With r²SCAN+rVV10, we obtain for the reaction WF6 → WF5* + F* (dissociative adsorption) on unpassivated Pd(111) surface (lateral cell area of 1.05 nm²) (remark: r2SCAN+rVV10's magnetism here may be an artefact) a transition-state interatomic distance of the W–F bond broken in the reaction of 2.82 Å and a lower bound on the TS imaginary frequency of 73 cm⁻¹.